Calculated properties

- BaSrAl4O8 (P-31m): r2SCAN with spin–orbit coupling spin-splitting energy ΔE (VB) 0.00 meV, linear-in-k valence-band spin-splitting parameter 0.00 eV Å, conduction-band spin splitting 0.00 meV, coefficient α of the linear-in-k spin splitting in the conduction band 0.00 eV Å
- LuSe₂Br₂ (P1̄, no. 2): r2SCAN with spin–orbit coupling spin-splitting energy ΔE (VB) 0.00 meV, linear-in-k valence-band spin-splitting parameter 0.00 eV Å, conduction-band spin splitting 0.00 meV, coefficient α of the linear-in-k spin splitting in the conduction band 0.00 eV Å
- CsKGeF₆ (P312, no. 149): r2SCAN with spin–orbit coupling spin-splitting energy ΔE (VB) 0.00 meV, conduction-band spin splitting 0.00 meV
- C₁₀H₉Cl₂N₃O₅ (P1̄, no. 2): r2SCAN with spin–orbit coupling spin-splitting energy ΔE (VB) 0.00 meV, linear-in-k valence-band spin-splitting parameter 0.00 eV Å, conduction-band spin splitting 0.00 meV, coefficient α of the linear-in-k spin splitting in the conduction band 0.00 eV Å
- CsBrF₂ (R3̄m, no. 166): r2SCAN with spin–orbit coupling spin-splitting energy ΔE (VB) 0.00 meV, linear-in-k valence-band spin-splitting parameter 0.00 eV Å, conduction-band spin splitting 0.00 meV, coefficient α of the linear-in-k spin splitting in the conduction band 0.00 eV Å
- TaNS (R-3m): r2SCAN with spin–orbit coupling spin-splitting energy ΔE (VB) 0.00 meV, linear-in-k valence-band spin-splitting parameter 0.00 eV Å, conduction-band spin splitting 0.00 meV, coefficient α of the linear-in-k spin splitting in the conduction band 0.00 eV Å
- RbPbIO₆ (P6₃22, no. 182): r2SCAN with spin–orbit coupling spin-splitting energy ΔE (VB) 0.00 meV, conduction-band spin splitting 0.00 meV
- Cs₂SbBr₅ (I4mm, no. 107): r2SCAN with spin–orbit coupling spin-splitting energy ΔE (VB) 0.00 meV, conduction-band spin splitting 7 meV, coefficient α of the linear-in-k spin splitting in the conduction band 0.15 eV Å
- RbPCl₄ (C2/m, no. 12): r2SCAN with spin–orbit coupling spin-splitting energy ΔE (VB) 0.00 meV, linear-in-k valence-band spin-splitting parameter 0.00 eV Å, conduction-band spin splitting 0.00 meV, coefficient α of the linear-in-k spin splitting in the conduction band 0.00 eV Å
- C₄H₃N₃O₄Zn (Pca2₁, no. 29): r2SCAN with spin–orbit coupling spin-splitting energy ΔE (VB) 0.00 meV, conduction-band spin splitting 0.00 meV
- LiCuSn2Cl6 (R3): r2SCAN with spin–orbit coupling spin-splitting energy ΔE (VB) 19 meV, linear-in-k valence-band spin-splitting parameter 0.06 eV Å, conduction-band spin splitting 3 meV, coefficient α of the linear-in-k spin splitting in the conduction band 0.10 eV Å
- CsRb₂Ga₃F₁₂ (R3̄m, no. 166): r2SCAN with spin–orbit coupling spin-splitting energy ΔE (VB) 0.00 meV, linear-in-k valence-band spin-splitting parameter 0.00 eV Å, conduction-band spin splitting 0.00 meV, coefficient α of the linear-in-k spin splitting in the conduction band 0.00 eV Å